monoclinic Ag2CdSiTeS3 (#8)
functional: r2SCAN
remark: signs depend on the cell's orientation
Pockels coefficient r51: -3.22 pm/V
Pockels coefficient r13: -2.98 pm/V
Pockels coefficient r42: 1.40 pm/V
Pockels coefficient r53: -1.11 pm/V
Pockels coefficient r11: -0.90 pm/V
Pockels coefficient r31: -0.85 pm/V

monoclinic Cu2MgSiSeS3 (#8)
functional: r2SCAN
remark: signs depend on the cell's orientation
Pockels coefficient r42: 0.80 pm/V
Pockels coefficient r51: -0.65 pm/V
Pockels coefficient r33: -0.22 pm/V
Pockels coefficient r13: -0.19 pm/V
Pockels coefficient r53: -0.18 pm/V
Pockels coefficient r23: 0.18 pm/V

GaAsO4 (C2221)
functional: r2SCAN
remark: signs depend on the cell's orientation
Pockels coefficient r63: 0.36 pm/V
Pockels coefficient r52: 0.30 pm/V
Pockels coefficient r41: -0.29 pm/V

hexagonal K2Se2 (#189)
functional: r2SCAN and r2SCAN+rVV10
remark: signs depend on the cell's orientation
Pockels coefficient r11: -0.06 pm/V

triclinic Pb4Zr3TiO12 (#1)
functional: r2SCAN
remark: signs depend on the cell's orientation
Pockels coefficient r43: 5.36 pm/V
Pockels coefficient r41: 4.52 pm/V
Pockels coefficient r13: 2.82 pm/V
Pockels coefficient r51: 2.75 pm/V
Pockels coefficient r23: -2.07 pm/V
Pockels coefficient r42: -1.83 pm/V

monoclinic LiTlHPO3 (#5)
functional: r2SCAN and r2SCAN+rVV10
remark: signs depend on the cell's orientation
Pockels coefficient r61: 0.13 pm/V
Pockels coefficient r63: -0.08 pm/V

orthorhombic YSi3N5 (#19)
functional: r2SCAN
remark: signs depend on the cell's orientation
Pockels coefficient r63: -0.31 pm/V
Pockels coefficient r52: 0.15 pm/V
Pockels coefficient r41: 0.08 pm/V

cubic CoAsS (#198)
functional: r2SCAN
remark: signs depend on the cell's orientation
Pockels coefficient r41: 0.16 pm/V